Ga₅RhY [P4/mmm, #123] was studied in DFT (r2SCAN), where its plasma frequency equals 5.17 eV, its rms Fermi velocity equals 8.36 ×10⁵ m/s, its resistivity times mean free path equals 16.3 ×10⁻¹⁶ Ω m², its lowest plasma frequency equals 4.39 eV, its highest plasma frequency equals 5.52 eV and its resistivity times mean free path along best axis equals 14.4 ×10⁻¹⁶ Ω m².

Y₄LaS₆ [Cmcm, #63] was studied in DFT (r2SCAN), where its plasma frequency equals 3.27 eV, its rms Fermi velocity equals 5.46 ×10⁵ m/s, its resistivity times mean free path equals 26.5 ×10⁻¹⁶ Ω m², its lowest plasma frequency equals 1.31 eV, its highest plasma frequency equals 3.98 eV and its resistivity times mean free path along best axis equals 18.4 ×10⁻¹⁶ Ω m².

GaIrLa [P6̄2m, #189] was studied in DFT (r2SCAN), where its plasma frequency equals 2.86 eV, its rms Fermi velocity equals 2.68 ×10⁵ m/s, its resistivity times mean free path equals 19.0 ×10⁻¹⁶ Ω m², its lowest plasma frequency equals 2.74 eV, its highest plasma frequency equals 3.07 eV and its resistivity times mean free path along best axis equals 15.3 ×10⁻¹⁶ Ω m².

PbYb₂ [P6₃/mmc, #194] was studied in DFT (r2SCAN), where its plasma frequency equals 1.62 eV, its rms Fermi velocity equals 2.57 ×10⁵ m/s, its resistivity times mean free path equals 60.5 ×10⁻¹⁶ Ω m², its lowest plasma frequency equals 1.61 eV, its highest plasma frequency equals 1.62 eV and its resistivity times mean free path along best axis equals 54.2 ×10⁻¹⁶ Ω m².

Within DFT (r2SCAN), RuSc₂La [P4/mmm, #123] is found to have a plasma frequency of 3.98 eV, a rms Fermi velocity of 4.31 ×10⁵ m/s, a resistivity times mean free path of 14.2 ×10⁻¹⁶ Ω m², a lowest plasma frequency of 2.98 eV, a highest plasma frequency of 4.39 eV and a resistivity times mean free path along best axis of 12.0 ×10⁻¹⁶ Ω m².

Ti₄HfN₄ [I4/m, #87] was studied in DFT (r2SCAN), where its plasma frequency equals 4.06 eV, its rms Fermi velocity equals 3.89 ×10⁵ m/s, its resistivity times mean free path equals 12.3 ×10⁻¹⁶ Ω m², its lowest plasma frequency equals 3.84 eV, its highest plasma frequency equals 4.48 eV and its resistivity times mean free path along best axis equals 10.6 ×10⁻¹⁶ Ω m².

MoTi₈Sb₂ [Immm, #71] was studied in DFT (r2SCAN), where its plasma frequency equals 1.70 eV, its rms Fermi velocity equals 1.81 ×10⁵ m/s, its resistivity times mean free path equals 34.1 ×10⁻¹⁶ Ω m², its lowest plasma frequency equals 1.16 eV, its highest plasma frequency equals 1.91 eV and its resistivity times mean free path along best axis equals 27.7 ×10⁻¹⁶ Ω m².

Within DFT (r2SCAN), Au₄PtPd [Amm2, #38] is found to have a plasma frequency of 6.35 eV, a rms Fermi velocity of 9.06 ×10⁵ m/s, a resistivity times mean free path of 11.3 ×10⁻¹⁶ Ω m², a lowest plasma frequency of 5.95 eV, a highest plasma frequency of 6.77 eV and a resistivity times mean free path along best axis of 9.06 ×10⁻¹⁶ Ω m².

Within DFT (r2SCAN), Ga₂Zn₄Ti₃ [C2/m, #12] is found to have a plasma frequency of 3.13 eV, a rms Fermi velocity of 3.45 ×10⁵ m/s, a resistivity times mean free path of 18.7 ×10⁻¹⁶ Ω m², a lowest plasma frequency of 2.16 eV, a highest plasma frequency of 4.32 eV and a resistivity times mean free path along best axis of 11.1 ×10⁻¹⁶ Ω m².

ZnPd₇Sr₂P₃ [I4̄m2, #119] was studied in DFT (r2SCAN), where its plasma frequency equals 3.20 eV, its rms Fermi velocity equals 4.21 ×10⁵ m/s, its resistivity times mean free path equals 21.8 ×10⁻¹⁶ Ω m², its lowest plasma frequency equals 1.01 eV, its highest plasma frequency equals 3.86 eV and its resistivity times mean free path along best axis equals 15.1 ×10⁻¹⁶ Ω m².

Nb10Ga6C [P-31m] was studied in DFT (r2SCAN), where its plasma frequency equals 3.00 eV, its rms Fermi velocity equals 2.95 ×10⁵ m/s, its resistivity times mean free path equals 18.9 ×10⁻¹⁶ Ω m², its lowest plasma frequency equals 2.07 eV, its highest plasma frequency equals 4.29 eV and its resistivity times mean free path along best axis equals 10.5 ×10⁻¹⁶ Ω m².

AlAgMg [Pnma, #62] was studied in DFT (r2SCAN), where its plasma frequency equals 5.69 eV, its rms Fermi velocity equals 8.99 ×10⁵ m/s, its resistivity times mean free path equals 14.3 ×10⁻¹⁶ Ω m², its lowest plasma frequency equals 5.23 eV, its highest plasma frequency equals 6.04 eV and its resistivity times mean free path along best axis equals 13.4 ×10⁻¹⁶ Ω m².

IrSn4 [I41/acd] was studied in DFT (r2SCAN), where its plasma frequency equals 3.92 eV, its rms Fermi velocity equals 6.51 ×10⁵ m/s, its resistivity times mean free path equals 22.8 ×10⁻¹⁶ Ω m², its lowest plasma frequency equals 3.54 eV, its highest plasma frequency equals 4.09 eV and its resistivity times mean free path along best axis equals 20.9 ×10⁻¹⁶ Ω m².

Within DFT (r2SCAN), Ag2AuGe [C2/c] is found to have a plasma frequency of 6.78 eV, a rms Fermi velocity of 10.3 ×10⁵ m/s, a resistivity times mean free path of 11.8 ×10⁻¹⁶ Ω m², a lowest plasma frequency of 5.60 eV, a highest plasma frequency of 8.15 eV and a resistivity times mean free path along best axis of 8.87 ×10⁻¹⁶ Ω m².

Within DFT (r2SCAN), Au₂Ag₂Ca₃ [Cmmm, #65] is found to have a plasma frequency of 4.71 eV, a rms Fermi velocity of 6.67 ×10⁵ m/s, a resistivity times mean free path of 16.9 ×10⁻¹⁶ Ω m², a lowest plasma frequency of 4.42 eV, a highest plasma frequency of 5.22 eV and a resistivity times mean free path along best axis of 13.8 ×10⁻¹⁶ Ω m².

Within DFT (r2SCAN), Sc4PtCu3 [R-3m] is found to have a plasma frequency of 4.46 eV, a rms Fermi velocity of 4.68 ×10⁵ m/s, a resistivity times mean free path of 12.0 ×10⁻¹⁶ Ω m², a lowest plasma frequency of 4.40 eV, a highest plasma frequency of 4.50 eV and a resistivity times mean free path along best axis of 11.9 ×10⁻¹⁶ Ω m².